DFT results

crystal; symmetry; case; method; remark; N(E) within ~0.4 eV of E_F [states/eV per atom]
1T-PtSe₂; No. 164; P substituting for Se (P_Se), 16.7% P-doped; r²SCAN; doubtful: the average over energy may be far from the value at the Fermi level itself, and can even change the other way; 0.226
orthorhombic ordered Sn₀.₁₂₅Ge₀.₈₇₅; No. 38; As substituting for Ge (As_Ge) (site 2 of 5), 3.57% As-doped; rSCAN; doubtful; 0.109
Si2CGe; R3m; P substituting for Ge, 1 in 7; GGA-PBE; -; 0.217
monoclinic CSi; No. 6; -; r²SCAN; -; 0.093
cubic BaO₃Re; No. 221; Nb substituting for Re (Nb_Re), 25% Nb-doped; r²SCAN; -; 0.458
orthorhombic Si₄TiW; No. 22; -; AM05; -; 0.347
AsCNb₂ MAX phase; -; -; vdW-DF-C09; -; 0.357
monoclinic ordered W₀.₇₅Mo₀.₂₅Te₂; No. 6; -; GGA-PBE; -; 0.305
monoclinic IrPdPt₂Si₄; No. 6; neutral vacancy on the Si sublattice (V_Si) (site 1 of 4), 32 atoms/cell; GGA-PBE; -; 0.266
hexagonal CrMo₂N₄Ta; No. 187; -; TPSS; -; 0.478
cubic CGe₃Si₄; No. 215; -; WC; -; 0.106
orthorhombic Hf₃NSc; No. 63; -; revTPSS; doubtful: the average over energy may be far from the value at the Fermi level itself, and can even change the other way; 0.632
NbCo2Al; P4/mmm; neutral Nb vacancy, 32-atom cell; GGA-PBEsol; -; 0.736
hcp Mg; No. 194; -; WC; -; 0.394
orthorhombic LaS; No. 71; -; SCAN; -; 0.493
boron carbide (B₁₃C₂); -; -; rSCAN; -; 0.197